PBEsol predicts that Ga5Al2PAs6 in R3m, no. 160 has a bulk modulus B of 72 GPa.